First-principles data

Formula & Symmetry & Case & Functional & Result \\
\hline
antiperovskite Ca3SbN & - & - & r²SCAN & magnetization M 0.00 μB per atom \\
NaSi2(AsO4)3 & No. 148 & - & r²SCAN+rVV10 & volumetric mass density 4.01 g/cm^3; E_hull (compound itself excluded from the hull) 42 meV atom⁻¹; crystal binding energy relative to isolated atoms 4.95 eV/atom \\
SrCa2GeS4 & P21/c & - & r²SCAN & theoretical direct gap Eg^dir 2.08 eV \\
Be2SiC2 & No. 115 & - & r²SCAN & theoretical direct gap Eg^dir 0.89 eV \\
CaBeC(001) slab & No. 129 & - & r²SCAN & WF 2.85 eV \\
Rb2PbBr4 & Pbca & - & DD-r²SCANH with spin-orbit coupling & excess of the smallest direct bandgap over the fundamental bandgap at the DD-r2SCANH level 0.00 eV \\
Ba24Zr3TcO31F & No. 99 & - & r²SCAN & formation energy from the elements -2.90 eV/atom \\
LiGdGe30Te24Se8 & No. 8 & element: Li & a learned potential, harmonic, on a structure that the potential relaxed and DFT didn't & frequency of the softest zone-centre optic mode with a machine-learning interatomic potential (negative when imaginary) 34 cm^-1; highest Γ-point phonon frequency without LO-TO splitting (machine-learning potential) 248 cm^-1; lowest cell-doubling zone-boundary phonon frequency (MLIP, imaginary modes shown as negative) 21 cm^-1; imaginary soft-mode frequency from an ML potential (most negative value, 0 if none) 0 cm^-1; maximum phonon frequency (machine-learning potential) 253 cm^-1; MLIP-predicted mean phonon wavenumber 110 cm^-1 \\
BaBe3O4 & P6322 & ion: Cu, by: interstitial, directions: 1 & a search for hops corrected in HSE06 (with a learned potential, which alone relaxed some or all structures) & copper interstitial migration energy along the most favorable pathway (HSE06) 1.42 eV \\
In2HfN2 & P-3m1 & - & r²SCAN & magnetization M 0.00 μB per atom \\
Mn2Pt5Cd3 & No. 123 & - & r²SCAN & shear modulus μ 64 GPa; elastic modulus 171 GPa \\
Co2AlGe2 & P-3m1 & (0001) surface & RPBE & RPBE adsorption energy of C 3.07 eV; RPBE Ead(CH3) 0.79 eV; E_ads(C) − E_ads(CH3) (RPBE) 2.28 eV \\